Calculated properties

low-density amorphous structure of InGaZnO4 at 4.75 grams per cubic centimetre, Ga atom (bonded to 4 O; 4.00 Å from the defect) at an O vacancy (charge +2; the missing O was bonded to 1 In, 1 Ga and 2 Zn; nearest metals Zn at 2.0 Å, Ga at 2.1 Å, Zn at 2.1 Å, In at 2.9 Å and Zn at 3.1 Å) by DFT (r2SCAN) (remark: not checked against measurements; a learned potential made the glass; without the cell's charged background, about 0.2 eV higher per unit of positive charge; with the core hole its sign may differ) => initial-state Ga 1s binding-energy shift (relative to its element's mean in the defect-free film) -0.09 eV, initial-state Ga 1s binding-energy shift (relative to the same atom without the defect) -0.15 eV
amorphous multicomponent oxide with In, Ga and Zn cations in a mole ratio of 1:3:2, Ga atom (bonded to 4 O; to 5 O without the defect; 3.61 Å from the defect) at an O vacancy holding two H (charge 0; as two H on metals; the missing O was bonded to 2 In, 1 Ga and 1 Zn; nearest metals In at 1.6 Å, Ga at 1.8 Å, Zn at 2.7 Å, In at 3.3 Å and Ga at 3.8 Å) by DFT (r2SCAN) (remark: not checked against measurements; a learned potential made the glass; the structure isn't a minimum in HSE06; includes a lasting rearrangement of the glass; with the core hole its sign may differ) => initial-state Ga 1s binding-energy shift (relative to its element's mean in the defect-free film) -0.41 eV, initial-state Ga 1s binding-energy shift (relative to the same atom without the defect) 0.11 eV
a-GaZnO (Ga:Zn = 2:1), Ga atom (bonded to 5 O and 1 H; to 5 O without the defect; 1.76 Å from the defect) at interstitial H (charge -1; as H on metal; nearest metals Ga at 1.7 Å, Ga at 1.8 Å, Ga at 3.2 Å, Ga at 3.3 Å and Ga at 3.6 Å) by DFT (r2SCAN) (remark: not checked against measurements; a learned potential made the glass; usually not the lowest form at this charge; includes a lasting rearrangement of the glass; without the cell's charged background, about 0.2 eV higher per unit of positive charge; with the core hole its sign may differ) => initial-state Ga 1s binding-energy shift (relative to its element's mean in the defect-free film) 0.26 eV, initial-state Ga 1s binding-energy shift (relative to the same atom without the defect) -0.07 eV
amorphous multicomponent oxide with In, Ga and Zn cations in a mole ratio of 2:1:1, Ga atom (neighbours O at 1.87, 1.87 and 1.89 Å; H at 1.54 Å; nearest metal In at 3.00 Å; 1.54 Å from the defect) at interstitial H (charge -1; as H on metal; nearest metals Ga at 1.5 Å, In at 2.3 Å, In at 2.9 Å, In at 3.1 Å and In at 3.3 Å) by DFT (r2SCAN) (remark: not checked against measurements; a learned potential made the glass; usually not the lowest form at this charge; includes a lasting rearrangement of the glass; without the cell's charged background, about 0.2 eV higher per unit of positive charge; with the core hole its sign may differ) => initial-state Ga 1s binding-energy shift (relative to its element's mean in the defect-free film) 0.46 eV, initial-state Ga 1s binding-energy shift (relative to the same atom without the defect) 0.26 eV
a-InGaO (In:Ga = 1:5), Ga atom (bonded to 4 O; to 6 O without the defect; 2.00 Å from the defect) at an O vacancy (charge +2; the missing O was bonded to 2 In and 2 Ga; nearest metals Ga at 2.0 Å, In at 2.4 Å, In at 3.0 Å, Ga at 3.1 Å and In at 3.3 Å) by DFT (r2SCAN) (remark: not checked against measurements; a learned potential made the glass; includes a lasting rearrangement of the glass; without the cell's charged background, about 0.2 eV higher per unit of positive charge; with the core hole its sign may differ) => initial-state Ga 1s binding-energy shift (relative to its element's mean in the defect-free film) 0.15 eV, initial-state Ga 1s binding-energy shift (relative to the same atom without the defect) 0.37 eV
a-GaZnO (Ga:Zn = 5:1), Ga atom (bonded to 5 O; to 4 O without the defect; 2.41 Å from the defect) at interstitial H (charge -1; as a hydroxyl; nearest metals Ga at 2.3 Å, Ga at 2.4 Å, Ga at 2.4 Å, Ga at 2.9 Å and Ga at 3.0 Å) by DFT (r2SCAN) (remark: not checked against measurements; a learned potential made the glass; metals trap two of the electrons, and in HSE06 such forms are almost never as stable as charge +1; without the cell's charged background, about 0.2 eV higher per unit of positive charge; with the core hole its sign may differ) => initial-state Ga 1s binding-energy shift (relative to its element's mean in the defect-free film) -0.29 eV, initial-state Ga 1s binding-energy shift (relative to the same atom without the defect) -0.11 eV